Relaxed structures from a DFT study of randomly placed Mg atoms on W sites in W (Im-3m); 3.0 per 100 lattice sites

They can include metastable forms, forms that only their symmetry keeps from distorting, and reference structures, such as a clean host or a free molecule. Many lattices were held, and may come from another functional. Learned potentials proposed many of the starting structures, and made any amorphous part.

A periodic cell (6 Mg and 194 W atoms), relaxed in PBEsol with the lattice free:
200
Lattice="-3.1431 -6.29 -12.5802 3.1449 -12.5765 6.2879 -14.1508 -1.5706 4.7183" pbc="T T T"
W -4.719 -7.866 -11.006
W -6.28 -9.434 -9.444
W -3.139 -9.436 -9.429
W -6.283 -6.292 -9.433
W -3.138 -6.289 -9.438
W -1.577 -14.149 -7.861
W -4.71 -11.011 -7.865
W -1.569 -11.004 -7.871
W -7.849 -7.858 -7.864
W -4.716 -7.864 -7.865
W -1.574 -7.86 -7.857
W -10.973 -7.839 -7.85
W -4.715 -4.717 -7.861
W -7.849 -11.002 -7.837
W -14.166 -7.839 -7.844
W -6.294 -15.728 -6.282
W -3.15 -15.724 -6.291
W -12.581 -12.576 -6.282
W -9.452 -12.6 -6.317
W -6.261 -12.604 -6.31
W -3.134 -12.578 -6.289
W -15.723 -9.43 -6.284
W -12.583 -9.429 -6.322
W -9.456 -9.41 -6.298
W -6.263 -9.411 -6.315
W -3.137 -9.436 -6.287
W -12.576 -6.26 -6.276
W -9.431 -6.29 -6.283
W -6.292 -6.284 -6.287
W -3.145 -6.291 -6.288
W -7.864 -17.32 -4.729
W -4.716 -17.293 -4.716
W -1.569 -17.298 -4.719
W -4.715 -14.152 -4.723
W -14.153 -14.143 -4.711
W -11.009 -14.15 -4.731
W -7.862 -14.131 -4.721
W -1.567 -14.149 -4.714
W -14.145 -11.003 -4.708
W -10.977 -11.005 -4.711
Mg -7.861 -11.006 -4.718
W -4.746 -11.004 -4.713
W -1.576 -11.004 -4.721
W -14.146 -7.87 -4.717
W -11.011 -7.867 -4.717
W -7.861 -7.886 -4.716
W -4.709 -7.856 -4.721
W -1.569 -7.86 -4.711
W -7.851 -4.711 -4.723
W -4.714 -4.715 -4.715
W -1.572 -4.717 -4.727
W -12.58 -15.719 -3.152
W -3.141 -12.574 -3.152
W -12.584 -9.439 -3.156
W -3.134 -9.434 -3.152
W -15.722 -6.287 -3.15
W -9.434 -6.281 -3.15
W -6.294 -3.151 -3.151
W -9.469 -18.856 -3.117
W -6.268 -18.847 -3.123
W -9.431 -15.721 -3.116
W -6.289 -15.72 -3.149
W -3.148 -15.719 -3.144
W -0.008 -15.719 -3.148
W -12.584 -12.578 -3.144
W -9.454 -12.595 -3.126
W -6.264 -12.597 -3.128
W -0.009 -12.58 -3.149
W -9.452 -9.408 -3.119
W -6.259 -9.417 -3.131
W -12.578 -6.295 -3.133
W -6.292 -6.285 -3.141
W -3.151 -6.292 -3.143
W -3.155 -3.146 -3.142
W -14.158 -17.289 -1.573
W -11.029 -17.302 -1.597
W -7.841 -17.302 -1.596
W -4.709 -17.292 -1.574
W -4.71 -14.155 -1.577
W -14.151 -14.149 -1.57
W -11.026 -14.124 -1.598
W -7.837 -14.125 -1.59
W -1.574 -14.149 -1.573
W -14.147 -11.005 -1.57
W -11.007 -10.994 -1.567
W -7.863 -10.998 -1.607
W -1.565 -11.007 -1.575
W -14.147 -7.858 -1.582
W -11.004 -7.853 -1.581
W -7.862 -7.859 -1.565
W -4.716 -7.86 -1.582
W -1.578 -7.866 -1.571
W -14.145 -4.716 -1.571
W -11.006 -4.712 -1.582
W -7.865 -4.721 -1.588
W -4.715 -4.715 -1.57
W -1.544 -4.718 -1.575
W -1.571 -1.569 -1.569
W -4.714 -11.007 -1.541
W -12.578 -18.87 -0.001
W -12.552 -15.723 0.002
Mg -9.433 -15.716 0
W -6.315 -15.728 -0.004
W -3.146 -15.727 0.001
W 0.004 -15.722 -0.001
W -12.581 -12.572 0.001
W -9.438 -12.602 0.009
W -6.309 -12.594 -0.018
W -3.12 -12.598 -0.026
W 0.009 -12.577 -0.002
W -12.577 -9.433 -0.005
W -9.439 -9.443 0.007
W -6.314 -9.411 -0.018
W -3.12 -9.408 -0.026
W 0.007 -9.439 0
W -12.576 -6.285 0.032
W -9.429 -6.307 -0.009
W -6.288 -6.289 0
W -3.151 -6.279 -0.001
W -0.02 -6.311 0.02
W -9.469 -3.177 -0.01
W -6.274 -3.159 -0.022
W -3.147 -3.142 0.002
W -0.027 -3.119 0.021
W -10.981 -7.889 1.547
W -11.004 -4.709 1.525
W -7.819 -4.729 1.538
W -11.03 -17.316 1.591
W -7.837 -17.316 1.59
W -1.567 -14.151 1.569
W -11.033 -14.127 1.593
W -7.84 -14.128 1.593
W -4.709 -14.118 1.571
W 1.571 -14.148 1.576
W -14.145 -11.012 1.575
W -10.999 -11.005 1.571
W -7.836 -10.997 1.567
Mg -4.716 -11.003 1.571
W -1.6 -11.002 1.575
W 1.566 -11.006 1.568
W -14.173 -7.879 1.551
W -7.857 -7.861 1.577
W -4.712 -7.888 1.567
W -1.566 -7.855 1.57
W -14.181 -4.69 1.551
W -4.7 -4.726 1.577
W -1.573 -4.716 1.572
Mg -7.871 -1.577 1.582
W -4.741 -1.575 1.57
W -9.43 -15.72 3.115
W -6.283 -15.724 3.141
W -12.576 -12.571 3.143
W 0.004 -12.578 3.144
W -12.582 -9.406 3.145
W -9.44 -9.428 3.141
W 0.012 -9.434 3.14
Mg -12.573 -6.282 3.142
W -9.459 -6.259 3.144
W -6.29 -6.294 3.134
W -3.147 -6.28 3.137
W -12.552 -3.168 3.146
Mg -9.428 -3.14 3.138
W -12.583 -15.719 3.153
W -9.439 -12.573 3.15
W -6.31 -12.603 3.158
W -3.126 -12.603 3.163
W -6.311 -9.413 3.173
W -3.119 -9.411 3.169
W -0.002 -6.289 3.151
W -6.273 -3.176 3.168
W -11.001 -14.152 4.724
W -4.719 -14.153 4.745
W -7.864 -14.149 4.709
W -1.572 -14.149 4.711
W -11.008 -11.014 4.711
W -7.865 -11.004 4.719
W -4.718 -11.001 4.684
W -1.57 -11.003 4.723
W 1.569 -11.005 4.714
W -10.976 -7.887 4.74
W -7.851 -7.867 4.713
W -4.715 -7.855 4.715
W -1.574 -7.862 4.714
W -7.836 -4.741 4.736
W -11.002 -4.71 4.76
W -9.448 -15.717 6.279
W -9.443 -12.572 6.294
W -6.306 -12.556 6.273
W -3.127 -12.558 6.281
W 0.005 -12.579 6.289
W 3.141 -12.569 6.285
W -12.577 -9.433 6.293
W -9.431 -9.431 6.286
W -6.286 -9.432 6.305
W -12.582 -6.287 6.26
W -7.876 -14.106 7.83
W -11.013 -14.141 7.863
W -11.002 -10.999 7.861
W -7.859 -10.988 7.858
W -9.448 -12.576 9.437

A periodic cell (6 Mg and 194 W atoms), relaxed in PBEsol with the lattice free:
200
Lattice="0.0015 -6.2824 -12.5836 -12.5839 -6.2876 3.15 -6.2874 12.5694 -6.2934" pbc="T T T"
W -6.287 6.287 -18.852
W -7.883 4.691 -17.332
W -12.577 0.007 -15.728
W -12.581 3.142 -15.731
W -9.434 3.139 -15.733
W -6.282 3.177 -15.732
Mg -6.286 6.287 -15.737
W -17.273 -1.596 -14.176
W -14.141 -1.57 -14.152
W -10.997 -1.574 -14.158
W -7.834 -1.573 -14.155
Mg -4.711 -1.572 -14.15
W -4.715 1.538 -14.158
W -17.273 1.593 -14.182
W -14.143 1.572 -14.157
W -11.001 1.567 -14.162
W -7.861 1.566 -14.151
W -11.016 4.714 -14.158
W -7.885 4.693 -14.141
W -15.698 -6.261 -12.591
W -12.571 -6.282 -12.571
W -9.434 -6.283 -12.581
W -6.309 -3.163 -12.556
W -3.115 -3.167 -12.56
W -15.723 -3.139 -12.573
W -12.586 -3.146 -12.576
W -9.443 -3.138 -12.56
W -15.752 -0.001 -12.588
W -12.585 -0.002 -12.584
W -9.439 0.006 -12.59
W -6.311 0.022 -12.567
W -3.122 0.028 -12.554
W -15.721 3.143 -12.586
W -12.575 3.142 -12.587
W -9.429 3.144 -12.595
W -6.29 3.143 -12.59
W -9.437 6.285 -12.583
W -6.285 6.286 -12.611
W -14.18 -7.855 -11.003
W -11.014 -7.865 -11.008
W -7.865 -7.861 -11.007
W -4.725 -7.849 -11.007
W -14.157 -4.712 -11.011
W -11.029 -4.737 -11.028
W -7.841 -4.733 -11.026
W -4.717 -4.709 -11.004
W -1.594 -4.688 -11.034
W -17.28 -1.598 -10.981
W -14.155 -1.575 -11.012
W -4.709 -1.567 -11.034
W -11.033 -1.547 -11.033
W -7.842 -1.55 -11.028
W -17.276 1.592 -10.99
W -14.144 1.566 -11.006
W -11.006 1.581 -11.024
W -7.862 1.579 -10.987
W -4.719 1.58 -11.01
W -14.149 4.712 -11.013
W -11.002 4.714 -11.018
W -7.857 4.717 -11.021
W -4.72 4.716 -11.001
W -7.86 7.855 -11.003
W -9.451 -0.049 -9.452
W -9.478 3.172 -9.454
W -6.269 3.163 -9.459
W -12.572 -9.423 -9.437
W -9.434 -9.425 -9.435
W -12.578 -6.286 -9.436
W -9.436 -6.258 -9.433
W -6.281 -6.288 -9.439
W -3.116 -6.282 -9.439
W -15.728 -3.134 -9.434
W -12.56 -3.138 -9.43
Mg -9.436 -3.136 -9.43
W -6.321 -3.146 -9.427
W -3.155 -3.136 -9.43
W -15.719 0.002 -9.443
W -12.587 0.005 -9.444
W -6.266 -0.017 -9.448
W -3.138 -0.001 -9.427
W -15.732 3.139 -9.446
W -12.601 3.14 -9.446
W -12.576 6.281 -9.438
W -9.434 6.299 -9.441
W -6.298 6.294 -9.442
W -6.294 9.428 -9.438
W -14.149 -7.851 -7.857
W -11.008 -7.855 -7.862
W -7.869 -7.861 -7.864
W -14.164 -4.717 -7.859
W -4.719 -4.714 -7.866
W -14.166 -1.578 -7.868
W -4.711 -1.574 -7.868
W -1.571 -1.562 -7.866
W -11.014 1.548 -7.898
W -17.303 1.568 -7.862
Mg -7.875 1.578 -7.863
W -4.746 1.571 -7.864
W -17.298 4.71 -7.865
W -14.158 4.713 -7.866
W -11.021 4.73 -7.887
W -7.826 4.731 -7.895
W -4.702 4.714 -7.857
W -11.006 7.855 -7.867
W -7.857 7.865 -7.86
W -11.035 -4.737 -7.837
W -7.843 -4.731 -7.84
W -1.595 -4.688 -7.843
W -11.038 -1.561 -7.837
W -7.846 -1.516 -7.841
W -14.16 1.568 -7.838
W -12.583 -9.454 -6.289
W -12.583 -6.29 -6.294
W -9.44 -6.291 -6.285
W -6.296 -6.282 -6.292
W -15.721 -3.154 -6.29
W -9.433 -3.153 -6.317
W -12.582 -3.15 -6.281
W -6.286 -3.147 -6.287
W -3.142 -3.14 -6.293
W 0.001 -3.141 -6.289
W -15.755 -0.023 -6.313
W -12.577 -0.027 -6.316
W -9.463 -0.011 -6.257
W -6.271 -0.015 -6.265
W -3.14 0.001 -6.288
Mg -9.429 3.132 -6.292
W -3.138 3.137 -6.301
W -15.744 3.166 -6.318
W -12.524 3.158 -6.312
W -6.275 3.177 -6.265
W -15.725 6.288 -6.289
W -12.583 6.29 -6.293
W -9.433 6.258 -6.291
W -6.29 6.296 -6.297
W -9.432 9.423 -6.293
W -6.294 9.423 -6.296
W -11.01 -7.847 -4.715
W -14.159 -4.709 -4.714
W -11.01 -4.712 -4.708
W -7.867 -4.713 -4.711
W -4.719 -4.713 -4.72
W -11.006 -1.583 -4.71
W -7.866 -1.584 -4.709
W -4.722 -1.569 -4.719
W -1.572 -1.571 -4.721
W -14.148 -1.545 -4.719
W -7.834 1.535 -4.702
W -17.272 1.569 -4.715
Mg -14.152 1.575 -4.721
W -11.056 1.551 -4.704
W -4.704 1.575 -4.717
W -1.57 1.571 -4.72
W -17.3 4.714 -4.724
W -14.156 4.681 -4.717
W -11.021 4.732 -4.7
W -7.841 4.724 -4.703
W -4.708 4.712 -4.694
W -14.151 7.845 -4.717
W -4.717 7.848 -4.719
W -11.003 7.861 -4.722
W -7.858 7.851 -4.718
W -9.432 3.143 -3.167
W -6.307 3.12 -3.151
W -3.117 3.119 -3.17
W -15.72 6.288 -3.151
W -6.307 6.309 -3.168
W -12.581 -6.29 -3.149
W -9.432 -6.289 -3.141
W -12.585 -3.152 -3.138
W -9.439 -3.144 -3.148
W -6.293 -3.146 -3.144
W -3.147 -3.142 -3.145
W -15.75 -0.026 -3.128
W -12.559 -0.028 -3.119
W -9.426 -0.001 -3.131
W -6.29 -0.008 -3.134
W -3.148 -0.007 -3.143
W -15.751 3.162 -3.121
W -12.56 3.163 -3.12
W -9.438 6.282 -3.143
W -11.011 -4.716 -1.569
W -7.864 -4.714 -1.567
W -14.154 -1.577 -1.568
W -11.009 -1.571 -1.569
W -7.864 -1.569 -1.568
W -4.713 -1.572 -1.569
W -1.569 -1.568 -1.58
W -14.152 1.571 -1.591
W -11.005 1.572 -1.569
W -7.868 1.571 -1.572
W -4.721 1.598 -1.569
W -1.569 1.568 -1.579
W -12.584 -6.285 0.008
W -12.574 -3.14 0.005
W -9.432 -3.144 0.007
W -6.287 -3.142 0.002
W -6.293 -0.007 0.003
W -3.152 -0.008 -0.001
W -11.009 -4.718 1.568

A periodic cell (6 Mg and 194 W atoms), relaxed in PBEsol with the lattice free:
200
Lattice="-0.0006 12.574 6.2901 0.0018 6.2837 -12.5736 -15.719 -0.0003 0.0021" pbc="T T T"
W -12.573 6.284 -12.561
W -9.43 6.281 -12.565
W -14.151 7.856 -11.004
W -11.003 7.85 -10.999
W -7.857 7.853 -11.001
W -4.71 7.867 -10.994
W -1.575 7.87 -10.994
W -15.714 6.288 -9.429
W -12.572 6.284 -9.423
W -9.429 6.285 -9.429
W -6.291 6.278 -9.429
W -3.146 6.251 -9.429
W -12.577 9.425 -9.426
W -9.429 9.426 -9.423
W -6.283 9.425 -9.427
W -3.14 9.414 -9.435
W -0.001 9.421 -9.429
W -3.167 12.55 -9.406
W -15.694 12.551 -9.405
W -9.431 12.563 -9.429
W -14.15 4.708 -7.853
W -11.029 4.739 -7.879
W -7.844 4.733 -7.876
W -14.145 7.857 -7.857
W -11.003 7.861 -7.855
W -7.861 7.864 -7.855
W -4.717 7.863 -7.855
W -1.572 7.86 -7.859
W -14.146 11.004 -7.859
W -11.002 11 -7.853
W -7.856 11.005 -7.866
W -4.713 11.002 -7.863
W -11 14.14 -7.85
W -7.857 14.145 -7.863
W -4.718 14.14 -7.869
W -1.569 14.143 -7.892
W -4.733 4.735 -7.841
W -1.55 4.734 -7.844
W -1.573 11 -7.849
W -14.142 14.147 -7.849
W -15.708 3.144 -6.283
W -12.546 3.149 -6.287
Mg -9.449 3.15 -6.271
W -6.326 3.141 -6.283
W -3.15 3.144 -6.289
W -12.581 6.29 -6.28
W -9.427 6.263 -6.284
W -6.282 6.283 -6.286
W -3.144 6.291 -6.288
W -0.001 6.284 -6.291
W -12.57 9.429 -6.284
W -9.428 9.425 -6.284
W -6.286 9.417 -6.286
W -3.141 9.429 -6.29
W 0.001 9.427 -6.288
W -12.576 12.574 -6.287
W -9.432 12.572 -6.289
W -6.285 12.57 -6.258
W -3.138 12.571 -6.284
W -0.001 12.57 -6.275
W -15.715 15.714 -6.281
W -12.573 15.715 -6.277
W -9.431 15.714 -6.269
W -6.289 15.717 -6.293
W -3.142 15.712 -6.253
W -4.71 14.142 -4.766
W -14.148 4.711 -4.71
W -11.031 4.737 -4.685
W -7.843 4.735 -4.688
W -4.733 4.73 -4.729
W -1.547 4.737 -4.728
W -4.714 7.85 -4.714
W -14.145 7.856 -4.708
W -11 7.868 -4.716
W -7.858 7.856 -4.709
W -1.574 7.863 -4.707
W -14.148 11.001 -4.713
W -11.009 11.006 -4.704
W -7.881 10.976 -4.738
W -4.687 10.967 -4.741
W -1.564 10.996 -4.713
W -14.134 14.142 -4.707
W -11.008 14.144 -4.714
W -1.54 14.119 -4.743
W -7.886 14.165 -4.738
W -14.135 17.283 -4.708
W -10.999 17.283 -4.72
W -7.867 17.288 -4.712
W -4.74 17.316 -4.736
W -1.547 17.311 -4.735
W -9.424 3.151 -3.171
W -15.717 6.289 -3.152
W -3.145 6.253 -3.15
Mg -6.277 12.56 -3.151
W -6.254 3.138 -3.142
Mg -3.141 3.145 -3.14
W -0.031 3.145 -3.141
W -12.583 3.151 -3.141
W -12.575 6.29 -3.138
W -9.432 6.293 -3.135
W -6.29 6.291 -3.146
W -12.575 9.431 -3.145
W -9.433 9.429 -3.148
W -3.137 9.423 -3.149
W 0.002 9.428 -3.149
W -6.287 9.454 -3.137
W -15.717 12.566 -3.131
W -12.563 12.573 -3.148
W -9.394 12.569 -3.149
W -3.169 12.603 -3.137
W -12.583 15.715 -3.141
W -9.426 15.714 -3.104
W -6.25 15.679 -3.143
Mg -3.143 15.711 -3.14
W -0.033 15.714 -3.14
W -14.138 1.575 -1.574
W -11.003 1.576 -1.561
W -7.87 1.575 -1.565
W -14.138 4.715 -1.57
W -11.003 4.713 -1.558
W -7.868 4.711 -1.564
W -7.859 7.848 -1.569
W -14.144 7.859 -1.567
W -11.002 7.852 -1.574
W -4.717 7.856 -1.575
W -14.15 11.002 -1.57
W -7.879 10.974 -1.553
W -1.566 11.001 -1.575
W -14.146 14.144 -1.566
W -11.031 14.127 -1.59
W -7.864 14.149 -1.57
W -1.543 14.121 -1.551
W -4.738 1.548 -1.547
W -1.548 1.548 -1.547
W -4.741 4.734 -1.546
W -1.548 4.736 -1.548
W -1.572 7.865 -1.545
W -11.011 10.994 -1.54
W -4.687 10.972 -1.547
W -4.715 14.142 -1.53
W -6.291 0.001 -0.001
W -12.575 3.143 0.003
W -9.432 3.14 -0.004
W -6.29 3.143 0.007
W -3.143 3.136 -0.023
W 0.001 3.135 0.008
W -15.696 6.266 -0.018
W -12.569 6.281 0.005
W -9.432 6.279 0.005
W -6.294 6.289 -0.001
W -3.165 6.267 -0.02
W -12.587 9.405 -0.015
W -9.406 9.41 -0.022
W -6.287 9.43 0.008
W -3.165 9.449 -0.021
W -15.701 9.454 -0.017
W -12.604 12.59 -0.018
W -9.411 12.626 -0.013
W -6.276 12.57 -0.025
W -3.142 12.574 0.007
W -0.008 12.58 0.008
W -14.146 4.713 1.571
W -11.005 4.719 1.579
W -7.859 4.713 1.572
W -4.718 4.713 1.579
W -1.573 4.744 1.582
W -14.182 7.859 1.578
W -11.01 7.889 1.575
W -7.852 7.856 1.574
W -4.687 7.858 1.568
Mg -1.576 7.859 1.571
W -14.112 11.006 1.576
Mg -10.996 11.006 1.569
W -7.893 10.999 1.582
W -4.726 11.001 1.579
W -1.568 10.967 1.57
W -11.027 14.093 1.602
W -7.842 14.134 1.602
W -4.732 14.125 1.565
W -1.553 14.116 1.559
W -14.151 14.152 1.574
W -12.565 6.281 3.142
W -6.297 6.289 3.148
W -6.287 9.431 3.144
W -6.284 12.567 3.14
W -3.146 12.611 3.145
W -0.005 12.577 3.145
W -12.591 9.406 3.166
W -9.409 9.406 3.169
W -15.705 9.454 3.166
W -3.165 9.46 3.173
W -12.598 12.592 3.173
W -9.41 12.591 3.175
W -14.155 11.002 4.723
W -11.005 11.005 4.69
W -7.854 11.003 4.724
W -4.711 10.99 4.713
W -1.574 10.998 4.711
W -3.143 12.569 6.289
W -0.001 12.57 6.288
